A substitutional Ru impurity at the Ir site (Ru_Ir) in ZrTaIr2 (space group P4/mmm) (substituted fraction x = 1/16) was studied in vdW-DF2, where its mean density of states in a window of roughly ±0.4 eV centred on EF equals 0.755 states/eV per atom.
Within HSE03, a neutral vacant F site (Va_F) in CaAuF4 (space group I4/mcm) (calculated in a cell of 24 atoms) (remark: doubtful: the average over energy may be far from the value at the Fermi level itself, and can even change the other way) is found to have a mean density of states in a window of roughly ±0.4 eV centred on EF of 0.334 states/eV per atom.